First-principles data

When an O atom (bonded to 1 Ga and 2 Zn; 3.79 Å from the defect) at interstitial H (charge -1; as a hydroxyl; nearest metals Ga at 2.2 Å, Ga at 2.5 Å, Zn at 2.6 Å, Zn at 2.6 Å and Zn at 2.9 Å) in amorphous ternary oxide containing gallium and zinc in a mole ratio of 1 to 5 is calculated with DFT-r2SCAN (remark: such values missed their lab check; a learned potential made the glass; it may ionize in a larger cell; metals trap two of the electrons, and in HSE06 such forms are almost never as stable as charge +1), the electric quadrupole coupling constant C_Q of the O-17 nucleus is -4.80 MHz and the quadrupolar asymmetry is 0.62. We ran DFT-r2SCAN on an O atom (bonded to 1 In and 3 Zn; 2.95 Å from the defect) at an O vacancy holding one H (charge -1; as H on metal; the missing O was bonded to 1 In and 3 Zn; nearest metals Zn at 1.7 Å, Zn at 1.9 Å, Zn at 2.0 Å, In at 2.4 Å and Zn at 3.6 Å) in a-InGaZnO (In:Ga:Zn = 1:1:4) (remark: such values missed their lab check; a learned potential made the glass; it may ionize in a larger cell; metals trap two of the electrons, and in HSE06 such forms are almost never as stable as charge +1; includes a lasting rearrangement of the glass; the sign means little, as η is near 1) and found that its electric quadrupole coupling constant C_Q of the O-17 nucleus is 1.65 MHz and its quadrupolar asymmetry is 0.93. We ran DFT-r2SCAN on an O atom (bonded to 3 In and 1 Zn; 3.55 Å from the defect) at interstitial H (charge +1; as a hydroxyl; nearest metals Zn at 2.3 Å, In at 2.7 Å, Zn at 2.8 Å, In at 2.9 Å and Zn at 3.0 Å) in amorphous ternary oxide containing indium and zinc in a mole ratio of 1 to 2 (remark: such values missed their lab check; a learned potential made the glass; includes a lasting rearrangement of the glass) and found that its electric quadrupole coupling constant C_Q of the O-17 nucleus is 2.78 MHz and its quadrupolar asymmetry is 0.33. When an O atom (bonded to 3 Ga at 1.84 to 1.87 Å) in amorphous Ga2O3 (defect-free, quenched sample 8) is calculated with HSE06 on r²SCAN geometries (remark: such values missed their lab check; a learned potential made the glass), the electric quadrupole coupling constant C_Q of the O-17 nucleus is 4.21 MHz. When an O atom (bonded to 3 In at 2.05 to 2.22 Å) in a-InGaZnO (In:Ga:Zn = 3:1:1) (pristine structure from quench run 7) is calculated with HSE06 on r²SCAN geometries (remark: such values missed their lab check; a learned potential made the glass), the electric quadrupole coupling constant C_Q of the O-17 nucleus is 6.38 MHz. We ran HSE06 on r²SCAN geometries on an O atom (neighbours Ga at 1.84 Å (which has 4 O), Zn at 1.97 Å (3 O), In at 2.08 Å (4 O); 2.7 Å from the defect) at an O vacancy holding one H (charge +1; as H on metal; the missing O was bonded to 2 In and 1 Zn; nearest metals In at 2.0 Å, Zn at 2.1 Å, In at 2.1 Å, Zn at 2.9 Å and Ga at 3.6 Å) in amorphous In-Ga-Zn oxide (In:Ga:Zn = 2:1:2) (remark: such values missed their lab check; a learned potential made the glass) and found that its electric quadrupole coupling constant C_Q of the O-17 nucleus is 5.44 MHz and its quadrupolar asymmetry is 0.67. We ran HSE06 on r²SCAN geometries on an O atom (bonded to 1 In, 1 Ga and 1 Zn at 1.84 to 2.09 Å) in a-InGaZnO (In:Ga:Zn = 2:3:1) (pristine structure from quench run 7) (remark: such values missed their lab check; a learned potential made the glass) and found that its electric quadrupole coupling constant C_Q of the O-17 nucleus is 4.61 MHz. We ran HSE06 on r²SCAN geometries on an O atom (bonded to 2 Ga and 1 Zn; 3.85 Å from the defect) at an O vacancy (charge +2; the missing O was bonded to 2 Ga and 1 Zn; nearest metals Zn at 2.6 Å, Zn at 3.0 Å, Ga at 3.1 Å, Ga at 3.2 Å and Ga at 3.6 Å) in amorphous ternary oxide containing gallium and zinc in a mole ratio of 2 to 1 (remark: such values missed their lab check; a learned potential made the glass) and found that its electric quadrupole coupling constant C_Q of the O-17 nucleus is 5.72 MHz.